With r2SCAN on r2SCAN+rVV10 geometries, we obtain for a Zr atom (in C12H29O4Zr; bonded to 4 O, and to 2 O of the surface) of reacted Zr(OiPr)4 (turned into C12H29O4Zr (with H from the slab, on O)) on (101)-oriented α-cristobalite SiO₂ with a single-silanol surface concentration of 4.9 × 10¹⁴ cm⁻² (adsorption density 0.61 nm⁻²) (remark: other products may be lower) a Bader charge of Zr (ground state) of 2.65 e, a Bader charge of Zr (with the core hole, counting its charge) of 2.70 e and an adsorbate's gain of Bader electrons with the core hole (which overstates the charge transfer) of 0.20.
With r2SCAN meta-GGA, we obtain for Zr diffusion via vacancies in IrSi (iridium monosilicide) (Pnma) (Ir sublattice, paired with V_Ir, lattice parameters b < a < c) a Bader charge of Zr (in the lowest state) of 1.69 e, a magnetic moment of Zr (in the lowest state) of 0 μB, a relaxation volume (in the lowest state) of 3.9 Å³, a shortest Zr-Si distance (in the lowest state) of 2.60 Å and a shortest Zr-Ir distance (in the lowest state) of 2.74 Å.
With r2SCAN on r2SCAN+rVV10 geometries, we obtain for a surface Zr atom (bonded to 7 O, and to F of the adsorbate; 1.7 Å below the adsorbate-free surface's top heavy atom) beside intact adsorbed BF3 on hydroxylated m-ZrO₂(-111) at a bridging OH coverage of 4.5 nm⁻² (adsorption density 0.75 nm⁻²) (remark: a bond of the surface opens) a Bader charge of Zr (ground state) of 2.67 e and a Bader charge of Zr (with the core hole, counting its charge) of 2.72 e.